{"formula": "CaRhSn2", "sg": "Cmcm", "xc": "DFT-r2SCAN", "absorptive part of the interband relative permittivity at 3 eV": 12, "absorptive part of the interband relative permittivity at 5 eV": 8.1}
{"formula": "calcium copper arsenide (Ca2Cu2As3)", "sg": "Cmcm", "xc": "DFT-r2SCAN", "absorptive part of the interband relative permittivity at 0.5 eV": 36, "absorptive part of the interband relative permittivity at 0.75 eV": 17, "absorptive part of the interband relative permittivity at 1 eV": 11, "absorptive part of the interband relative permittivity at 1.25 eV": 7.5, "absorptive part of the interband relative permittivity at 1.5 eV": 6.5, "absorptive part of the interband relative permittivity at 2 eV": 3.7}
{"formula": "Zr2Ir3Ga intermetallic", "sg": "P6_3/mmc", "xc": "DFT-r2SCAN", "absorptive part of the interband relative permittivity at 3 eV": 19, "absorptive part of the interband relative permittivity at 5 eV": 9.2}
{"formula": "ScAgAl intermetallic", "sg": "P6_3/mmc", "xc": "DFT-r2SCAN", "absorptive part of the interband relative permittivity at 0.5 eV": 10, "absorptive part of the interband relative permittivity at 0.75 eV": 4.6, "absorptive part of the interband relative permittivity at 1 eV": 29, "absorptive part of the interband relative permittivity at 1.25 eV": 26, "absorptive part of the interband relative permittivity at 1.5 eV": 25, "absorptive part of the interband relative permittivity at 2 eV": 10}
{"formula": "UFe2Ni intermetallic", "sg": "P4/mmm", "xc": "DFT-r2SCAN", "absorptive part of the interband relative permittivity at 3 eV": 21, "absorptive part of the interband relative permittivity at 5 eV": 15}
{"formula": "CaNiPdGa2", "sg": "I-4m2", "xc": "DFT-r2SCAN", "absorptive part of the interband relative permittivity at 3 eV": 7.8, "absorptive part of the interband relative permittivity at 5 eV": 5.2}
{"formula": "Nb4VSn2", "sg": "R-3m", "xc": "DFT-r2SCAN", "absorptive part of the interband relative permittivity at 3 eV": 21, "absorptive part of the interband relative permittivity at 5 eV": 12}
{"formula": "Sr2Pd5Zn5", "sg": "Pmmm", "xc": "DFT-r2SCAN", "absorptive part of the interband relative permittivity at 0.5 eV": 73, "absorptive part of the interband relative permittivity at 0.75 eV": 51, "absorptive part of the interband relative permittivity at 1 eV": 37, "absorptive part of the interband relative permittivity at 1.25 eV": 22, "absorptive part of the interband relative permittivity at 1.5 eV": 17, "absorptive part of the interband relative permittivity at 2 eV": 11}
{"formula": "InGa3Sn2 intermetallic", "sg": "Cmmm", "xc": "DFT-r2SCAN", "absorptive part of the interband relative permittivity at 3 eV": 6.3, "absorptive part of the interband relative permittivity at 5 eV": 1.2}
{"formula": "zirconium titanium germanide (ZrTiGe)", "sg": "P-62m", "xc": "DFT-r2SCAN", "absorptive part of the interband relative permittivity at 3 eV": 17, "absorptive part of the interband relative permittivity at 5 eV": 8.1}
{"formula": "Ca4Pt intermetallic", "sg": "Pm-3m", "xc": "DFT-r2SCAN", "absorptive part of the interband relative permittivity at 3 eV": 2.9, "absorptive part of the interband relative permittivity at 5 eV": 3.2}
{"formula": "AgAl intermetallic", "sg": "P2_1/m", "xc": "DFT-r2SCAN", "absorptive part of the interband relative permittivity at 3 eV": 16, "absorptive part of the interband relative permittivity at 5 eV": 2.8}
{"formula": "Ti8ON4", "sg": "P-4m2", "xc": "DFT-r2SCAN", "absorptive part of the interband relative permittivity at 3 eV": 12, "absorptive part of the interband relative permittivity at 5 eV": 8.1}
{"formula": "PdAu8Sn2 intermetallic", "sg": "Immm", "xc": "DFT-r2SCAN", "absorptive part of the interband relative permittivity at 3 eV": 9.1, "absorptive part of the interband relative permittivity at 5 eV": 5.3}
{"formula": "body-centered cubic La", "xc": "DFT-r2SCAN", "absorptive part of the interband relative permittivity at 0.5 eV": 92, "absorptive part of the interband relative permittivity at 0.75 eV": 88, "absorptive part of the interband relative permittivity at 1 eV": 42, "absorptive part of the interband relative permittivity at 1.25 eV": 24, "absorptive part of the interband relative permittivity at 1.5 eV": 21, "absorptive part of the interband relative permittivity at 2 eV": 21}
{"formula": "MgCu3P2", "sg": "C2/m", "xc": "DFT-r2SCAN", "absorptive part of the interband relative permittivity at 0.5 eV": 20, "absorptive part of the interband relative permittivity at 0.75 eV": 12, "absorptive part of the interband relative permittivity at 1 eV": 12, "absorptive part of the interband relative permittivity at 1.25 eV": 12, "absorptive part of the interband relative permittivity at 1.5 eV": 12, "absorptive part of the interband relative permittivity at 2 eV": 14}
{"formula": "lanthanum palladium gold arsenide (La2Pd4AuAs3)", "sg": "P-4m2", "xc": "DFT-r2SCAN", "absorptive part of the interband relative permittivity at 0.5 eV": 71, "absorptive part of the interband relative permittivity at 0.75 eV": 29, "absorptive part of the interband relative permittivity at 1 eV": 21, "absorptive part of the interband relative permittivity at 1.25 eV": 20, "absorptive part of the interband relative permittivity at 1.5 eV": 18, "absorptive part of the interband relative permittivity at 2 eV": 13}
{"formula": "Sc2In intermetallic", "sg": "P-62m", "xc": "DFT-r2SCAN", "absorptive part of the interband relative permittivity at 0.5 eV": 33, "absorptive part of the interband relative permittivity at 0.75 eV": 18, "absorptive part of the interband relative permittivity at 1 eV": 22, "absorptive part of the interband relative permittivity at 1.25 eV": 24, "absorptive part of the interband relative permittivity at 1.5 eV": 26, "absorptive part of the interband relative permittivity at 2 eV": 14}
{"formula": "LaPdSb", "sg": "P63mc", "xc": "r²SCAN+rVV10", "absorptive part of the interband relative permittivity at 0.5 eV": 1.6, "absorptive part of the interband relative permittivity at 0.75 eV": 1.3, "absorptive part of the interband relative permittivity at 1 eV": 1.8, "absorptive part of the interband relative permittivity at 1.25 eV": 9.5, "absorptive part of the interband relative permittivity at 1.5 eV": 42, "absorptive part of the interband relative permittivity at 2 eV": 20}
{"formula": "titanium indium carbide (Ti4InC2)", "sg": "R-3m", "xc": "DFT-r2SCAN", "absorptive part of the interband relative permittivity at 0.5 eV": 39, "absorptive part of the interband relative permittivity at 0.75 eV": 37, "absorptive part of the interband relative permittivity at 1 eV": 27, "absorptive part of the interband relative permittivity at 1.25 eV": 18, "absorptive part of the interband relative permittivity at 1.5 eV": 20, "absorptive part of the interband relative permittivity at 2 eV": 17}
{"formula": "ScHf2P2", "sg": "P4/mbm", "xc": "DFT-r2SCAN", "absorptive part of the interband relative permittivity at 3 eV": 12, "absorptive part of the interband relative permittivity at 5 eV": 11}
{"formula": "LaMgPt intermetallic", "sg": "Pnma", "xc": "DFT-r2SCAN", "absorptive part of the interband relative permittivity at 3 eV": 7.8, "absorptive part of the interband relative permittivity at 5 eV": 6.2}
{"formula": "palladinite (PdO)", "xc": "DFT-r2SCAN", "absorptive part of the interband relative permittivity at 3 eV": 10, "absorptive part of the interband relative permittivity at 5 eV": 3.2}
{"formula": "calcium lanthanum antimonide (CaLa4Sb5)", "sg": "Immm", "xc": "r²SCAN+rVV10", "absorptive part of the interband relative permittivity at 0.5 eV": 20, "absorptive part of the interband relative permittivity at 0.75 eV": 11, "absorptive part of the interband relative permittivity at 1 eV": 11, "absorptive part of the interband relative permittivity at 1.25 eV": 9.9, "absorptive part of the interband relative permittivity at 1.5 eV": 8.7, "absorptive part of the interband relative permittivity at 2 eV": 7.2}
{"formula": "Hf3Ir2PdAl3 intermetallic", "sg": "P-62m", "xc": "DFT-r2SCAN", "absorptive part of the interband relative permittivity at 3 eV": 16, "absorptive part of the interband relative permittivity at 5 eV": 12}
{"formula": "barium rhodium platinum boride (Ba3Rh6PtB2)", "sg": "R-3m", "xc": "DFT-r2SCAN", "absorptive part of the interband relative permittivity at 0.5 eV": 84, "absorptive part of the interband relative permittivity at 0.75 eV": 56, "absorptive part of the interband relative permittivity at 1 eV": 45, "absorptive part of the interband relative permittivity at 1.25 eV": 28, "absorptive part of the interband relative permittivity at 1.5 eV": 18, "absorptive part of the interband relative permittivity at 2 eV": 14}
{"formula": "Ta5Nb2W5", "sg": "C2/m", "xc": "DFT-r2SCAN", "absorptive part of the interband relative permittivity at 0.5 eV": 89, "absorptive part of the interband relative permittivity at 0.75 eV": 37, "absorptive part of the interband relative permittivity at 1 eV": 22, "absorptive part of the interband relative permittivity at 1.25 eV": 18, "absorptive part of the interband relative permittivity at 1.5 eV": 19, "absorptive part of the interband relative permittivity at 2 eV": 21}
{"formula": "SrHf4S8", "sg": "C2/m", "xc": "r²SCAN+rVV10", "absorptive part of the interband relative permittivity at 3 eV": 8.5, "absorptive part of the interband relative permittivity at 5 eV": 2.9}
{"formula": "Re2NaO2Cl6", "sg": "Immm", "xc": "r²SCAN+rVV10", "absorptive part of the interband relative permittivity at 3 eV": 4.2, "absorptive part of the interband relative permittivity at 5 eV": 3.4}
{"formula": "magnesium gallium germanide (Mg3Ga4Ge2)", "sg": "P-62m", "xc": "DFT-r2SCAN", "absorptive part of the interband relative permittivity at 0.5 eV": 71, "absorptive part of the interband relative permittivity at 0.75 eV": 28, "absorptive part of the interband relative permittivity at 1 eV": 31, "absorptive part of the interband relative permittivity at 1.25 eV": 31, "absorptive part of the interband relative permittivity at 1.5 eV": 41, "absorptive part of the interband relative permittivity at 2 eV": 47}
{"formula": "Sc2CuIn8 intermetallic", "sg": "P4/mmm", "xc": "DFT-r2SCAN", "absorptive part of the interband relative permittivity at 3 eV": 15, "absorptive part of the interband relative permittivity at 5 eV": 4.5}
{"formula": "NaZn13 intermetallic", "sg": "Fm-3c", "xc": "DFT-r2SCAN", "absorptive part of the interband relative permittivity at 3 eV": 19, "absorptive part of the interband relative permittivity at 5 eV": 3.1}